Simulation summary

Task: estimate the r2SCAN meta-GGA result for Zn4SiN4 (P4_2/nmc, no. 137).
Answer: volumetric mass density 6.26 g/cm3, energy above the lowest-energy combination of other phases 256 meV/atom and cohesive energy per atom 3.49 eV/atom

Q: What does r2SCAN+rVV10 give for LuBiSnO6 (P2/c, no. 13)?
A: The volumetric mass density is 8.95 g/cm3 and the cohesive energy per atom is 5.23 eV/atom.

Q: What does r2SCAN+U+rVV10 give for Ni10O9(OH)2 (P-3m1, no. 164)?
A: The max. atomic moment is 1.67 μ_B, the magnetic polarization J is 0.00 T and the energy of the lowest non-ferromagnetic order relative to the ferromagnetic state is -100 meV per magnetic atom.

Task: estimate the r2SCAN meta-GGA result for Cs2NiAs2 (P21/c).
Answer: max. atomic moment 0.02 μ_B and magnetic polarization J 0.02 T

Task: estimate the r2SCAN meta-GGA result for MoMn3Ga2C2 (P3m1, no. 156).
Answer: heat of formation -0.15 eV/atom

Q: What does r2SCAN meta-GGA give for HfTiCrMn3 (R-3m, no. 166)?
A: The modulus of rigidity is 90 GPa and the elastic modulus (E) is 199 GPa.

Q: What does HSE06 hybrid DFT give for CsAsTe (I-4, no. 82)?
A: The calculated minimum vertical gap between the valence and conduction bands is 2.10 eV and the calculated energy gap including spin-orbit interaction is 1.82 eV.

Q: What does PBEsol+DMFT at 600 K with a fixed double counting, paramagnetic give for FeAg (P4/mmm) (double counting: fixed, bands: pbesol, kelvin: 600)?
A: The energy gap from paramagnetic DMFT is 0.0 eV, the largest persistent on-site moment along one axis in the paramagnetic DMFT solution is 2.67 μ_B and the largest equal-time local moment ⟨m_z²⟩^(1/2) from dynamical mean-field theory (DMFT) is 2.81 μ_B.

Q: What does r2SCAN+rVV10 give for ZrSn2Se6 (P3m1)?
A: The volumetric mass density is 5.64 g/cm3, the energy above the lowest-energy combination of other phases is 2 meV/atom and the cohesive energy per atom is 4.05 eV/atom.

Task: estimate the r2SCAN meta-GGA result for NaScMoO5 (Pna2_1, no. 33) (spin polarisation off).
Answer: volumetric mass density 3.59 g/cm3 and cohesive energy per atom 5.76 eV/atom

Task: estimate the PBEsol+DMFT at 600 K with a fixed double counting, paramagnetic result for ZrTi3Cr2Mn6 (P3m1, no. 156) (double counting: fixed, bands: pbesol, kelvin: 600).
Answer: energy gap from paramagnetic DMFT 0.0 eV, m*/m_band (DMFT) 1.83, γ_DMFT per f.u. 78.6 mJ/(mol K²), largest persistent on-site moment along one axis in the paramagnetic DMFT solution 0.99 μ_B and largest equal-time local moment ⟨m_z²⟩^(1/2) from dynamical mean-field theory (DMFT) 2.34 μ_B

Q: What does r2SCAN+rVV10 give for ordered In0.75Al0.25Bi (P-43m, no. 215)?
A: The modulus of rigidity is 19 GPa and the elastic modulus (E) is 48 GPa.

Q: What does r2SCAN+rVV10 give for NiAu4S3 (Pm, no. 6)?
A: The calculated energy band gap is 0.00 eV.

Task: estimate the r2SCAN meta-GGA result for MoN2 (P-6m2).
Answer: V/N 9.4 Å3/atom

Task: estimate the r2SCAN meta-GGA result for Mg2SiB48C2 (C222, no. 21).
Answer: total magnetic moment per atom 0.00 μ_B/atom

Task: estimate the r2SCAN meta-GGA result for MgFe3AlZrO9 (P3c1, no. 158).
Answer: compression modulus 183 GPa